Computed values

harmonic transition-state theory on RPBE//rev-vdW-DF2 gives the reaction Ir(C2H4)2(Cp)* → Ir(cyclo[CCHCHCHCH])(C2H4)2* + H* on Ir(211) precovered with 7.7 CO per nm² (1.82 nm² surface supercell) (remark: the barrier may be far too high, as the top wasn't joined to the reactant; no saddle, as the path falls straight to the products; may be too fast, as any rise to the separated fragments isn't counted; the reactant is unbound in this method, so this means little) a decadic logarithm of the forward rate coefficient in s⁻¹ at 200 °C of -5.0, a decadic logarithm of the forward rate coefficient in s⁻¹ at 300 °C of -2.0 and a decadic logarithm of the forward rate coefficient in s⁻¹ at 400 °C of 0.1.
harmonic transition-state theory on rev-vdW-DF2 gives MoF5* dissociation to MoF4* + F* on H/Mo(110) with 10.7 H atoms/nm² (1.12 nm² surface supercell) (remark: this method missed its lab check on clean surfaces' barriers; an adsorbed state may be short-lived; may be too fast, as any rise to the separated fragments isn't counted) a decadic logarithm of the forward rate coefficient in s⁻¹ at 200 °C of 10.7, a decadic logarithm of the forward rate coefficient in s⁻¹ at 300 °C of 11.0 and a decadic logarithm of the forward rate coefficient in s⁻¹ at 400 °C of 11.3.
harmonic transition-state theory on rev-vdW-DF2 predicts that the dissociation of HCHO* into CH2* and O* on N-terminated ε-TaN(10-11) (remark: this method missed its lab check on barriers) has a decadic logarithm of the forward rate coefficient in s⁻¹ at 200 °C of 5.2, a decadic logarithm of the forward rate coefficient in s⁻¹ at 300 °C of 6.6, a decadic logarithm of the forward rate coefficient in s⁻¹ at 400 °C of 7.6, a log10 of the backward rate constant in site⁻¹ s⁻¹ at 300 °C and unit coverages of -6.7 and a log10 of the reactive sticking probability at 300 °C of 0.0.
harmonic transition-state theory on rev-vdW-DF2 gives the reaction CHC(C)O* → CCO* + CH* on Al/Ru-terminated RuAl(110) (remark: this method missed its lab check on barriers) a decadic logarithm of the forward rate coefficient in s⁻¹ at 200 °C of 11.9, a decadic logarithm of the forward rate coefficient in s⁻¹ at 300 °C of 12.1, a decadic logarithm of the forward rate coefficient in s⁻¹ at 400 °C of 12.3 and a log10 of the backward rate constant in site⁻¹ s⁻¹ at 300 °C and unit coverages of 3.8.
harmonic transition-state theory on RPBE//rev-vdW-DF2 gives the reaction Ru(CH2CHCHCH2)(PhEt)* → Ru(CH2CHCHCH2)* + PhEt* on Ru(0001) precovered with 5.0 O per nm² (1.59 nm² cell, PhEt: ethylbenzene) (remark: a pose with a barely broken bond is lower; an adsorbed state may be short-lived; may be too fast, as any rise to the separated fragments isn't counted; the reactant is unbound in this method, so this means little) a decadic logarithm of the forward rate coefficient in s⁻¹ at 200 °C of 12.0, a decadic logarithm of the forward rate coefficient in s⁻¹ at 300 °C of 12.2 and a decadic logarithm of the forward rate coefficient in s⁻¹ at 400 °C of 12.3.
harmonic transition-state theory on optB88-vdW//rev-vdW-DF2 predicts that the H-transfer step from adsorbed CH3CH to the Rh(100) surface, CH3CH* → CH3C* + H* (remark: the same calculation in rev-vdW-DF2 missed its lab check on barriers) has a decadic logarithm of the forward rate coefficient in s⁻¹ at 200 °C of 12.7, a decadic logarithm of the forward rate coefficient in s⁻¹ at 300 °C of 12.7, a decadic logarithm of the forward rate coefficient in s⁻¹ at 400 °C of 12.8 and a log10 of the backward rate constant in site⁻¹ s⁻¹ at 300 °C and unit coverages of 4.8.
harmonic transition-state theory on optB88-vdW//rev-vdW-DF2 predicts that the reaction SiCl4* → SiCl3* + Cl* on Si-terminated PtSi(011) (axes b < a < c) precovered with 3.8 PF3 per nm² (1.58 nm² surface supercell) (remark: the same calculation in rev-vdW-DF2 missed its lab check on clean surfaces' barriers; the layer has a lower arrangement that the search missed; the barrier may be too high, as the path starts above the reactants' lowest state; the surface itself rearranges; the layer rearranges into a higher form than its reference, and a lower one may exist; may be too fast, as any rise to the separated fragments isn't counted) has a decadic logarithm of the forward rate coefficient in s⁻¹ at 200 °C of 1.1, a decadic logarithm of the forward rate coefficient in s⁻¹ at 300 °C of 3.0, a decadic logarithm of the forward rate coefficient in s⁻¹ at 400 °C of 4.4 and a log₁₀ of the reaction probability per gas-surface collision at 300 °C, without blocking by the layer of -8.4.
harmonic transition-state theory on rev-vdW-DF2 gives the reaction NiCp(NO)* → Ni(cyclo[CCHCHCHCH])(NO)* + H* on Al-terminated NiAl(100) (remark: this method missed its lab check on barriers; an adsorbate's ring lies on the surface, and has nearly left its metal; it probably has a faster way to split) a decadic logarithm of the forward rate coefficient in s⁻¹ at 200 °C of 1.9, a decadic logarithm of the forward rate coefficient in s⁻¹ at 300 °C of 4.0, a decadic logarithm of the forward rate coefficient in s⁻¹ at 400 °C of 5.4 and a log10 of the backward rate constant in site⁻¹ s⁻¹ at 300 °C and unit coverages of 0.1.